First-principles data

crystal & system & method & remark & result \\
\hline
α-PbO2-type polymorph of TiO2 with 1 substitutional Te (Ti site) per 8 TiO2 units & unstressed & r2SCAN+rVV10 & this method missed its lab check; these methods wrongly put other TiO2 phases below rutile; the α-PbO2-type cell's phonons weren't tested & total energy with respect to the rutile phase -30.1 meV per formula unit \\
α-cristobalite SiO2(101) with 4.9 single silanols per nm² & etch step (*O)3SiF + PF3(g) → (*O)2SiF2 + *OPF2 (PF3 breaking the Si-O back bond), 1.63 nm² cell & r2SCAN+rVV10 & so low a frequency is only rough & TS imaginary frequency (lower bound) 172 cm⁻¹ \\
Pca21-phase ZrO2 with lanthanum on 6.25% of its cation sites, 1.56% of its O sites vacant to compensate and a further 1.56% vacant without compensation & σ = 0, Zr30La2O62 SQS (one configuration), homogeneous P reversal through Pbcm, O anions traversing the metal planes & r2SCAN+rVV10 & this method missed its lab check; an electronic state is unsure; real films switch at far lower fields & intrinsic coercive field from max. dE/dP along the path, forward switching 13.5 MV/cm; intrinsic coercive field from max. dE/dP along the path, backward switching 13.2 MV/cm \\
gaseous P(tBu)Cl & name: (tert-butyl)chlorophosphorus & ωB97M-V//ωB97X-D3(BJ) & not checked against measurements & AEA 1.31 eV \\
aqueous cleavage of the As-O bond of As(OH)2-OAs(OH)2 (a cluster model of the native oxide of a III-V compound of As) by acid hydrolysis with H3O⁺ & 3 added explicit waters, c(etchant) = 1 mol/L, along the associative path & LC-ωPBE-D3(BJ)/SMD//B3LYP-D4 & this method missed its lab check; probably too high, as the hydronium must stay beside the bond & Gibbs free energy of the reactant complex relative to the separated reactants at 25 °C 15.7 kJ mol⁻¹; Gibbs free energy of the intermediate (adduct) relative to the separated reactants at 25 °C 68.2 kJ mol⁻¹; Gibbs free energy change from the separated reactants to the product complex at 25 °C 22.9 kJ mol⁻¹ \\
ZnO (P63mc) with B on 2.78% of the Zn sites (1.2×10²¹ cm⁻³) & periodic array of neutral dopants, at the undoped r2SCAN lattice, no spin-orbit coupling & TASK on r2SCAN geometries & not checked against measurements & v_doped/v_undoped (band velocity at the Fermi surface, supercell folding corrected) 0.98; Fermi-surface spectral weight of the unfolded band 94 %; fraction of the band's weight on boron at the Fermi surface 0.6 %; pre-doping band weight on the replaced atom at E_F 1.2 % \\
Si(110), with one H on each top Si atom versus amorphous SiO2 with 4.1 OH per nm² & initial uptake of PH3 with no inhibitor, 10 Pa precursor partial pressure & transition-state theory on HSE06-D3(BJ)//r2SCAN+rVV10 (no better than guessing on published processes) & r2SCAN+rVV10 missed its lab check on sticking probabilities; first steps on ideal surfaces, not a film's selectivity; one patch of a glass that a learned potential made; the limits are for a further step that takes 1 s or no time; the slab has a lower form; this approach missed its lab check on selectivity & lower limit of log10 of the uptake rate on H-terminated Si(110) over that on SiO2 (400 °C) 0.0; lower limit of log10 of the uptake rate on H-terminated Si(110) over that on SiO2 (500 °C) 0.0; lower limit of log10 of the uptake rate on H-terminated Si(110) over that on SiO2 (600 °C) 0.1; upper limit of log10 of the uptake rate on H-terminated Si(110) over that on SiO2 (400 °C) 6.2; upper limit of log10 of the uptake rate on H-terminated Si(110) over that on SiO2 (500 °C) 6.6; upper limit of log10 of the uptake rate on H-terminated Si(110) over that on SiO2 (600 °C) 6.0 \\
amorphous indium gallium zinc oxide with an atomic ratio of In:Ga:Zn = 10:1:1 & O atom (bonded to 2 In and 1 Ga; 3.04 Å from the defect) at interstitial H (charge -1; as H on metal; nearest metals In at 1.9 Å, In at 2.3 Å, In at 2.9 Å, Ga at 3.1 Å and Ga at 3.4 Å) & HSE06 on r2SCAN geometries & such values missed their lab check; a learned potential made the glass; usually not the lowest form at this charge & nuclear quadrupole coupling constant C_Q of ¹⁷O 5.17 MHz \\